Ge on P's site in zinc-blende GaP in F-43m (charge 0, spin 1/2, about C1 symmetry, nucleus: P with 4 Ga at 2.36 to 2.39 Å, 3.8 Å from the atom with the most spin) was studied in HSE06 (remark: sensitive to the k-mesh; the isotropic part lacks core polarization), where its ³¹P Fermi contact hyperfine constant equals 36.3 MHz and its anisotropic part of the ³¹P hyperfine tensor, (A∥ − a_iso)/2 equals 22.9 MHz. N on P's site next to interstitial H in zinc-blende InP in F-43m (charge 0, spin 1/2, about C3v symmetry, nucleus: P with 4 In at 2.56 to 2.59 Å, 4.92 Å from the atom with the most spin, mean of 6 alike) was studied in r2SCAN on HSE06 geometries (remark: the isotropic part lacks core polarization), where its ³¹P Fermi contact hyperfine constant equals 6.24 MHz and its anisotropic part of the ³¹P hyperfine tensor, (A∥ − a_iso)/2 equals 1.78 MHz.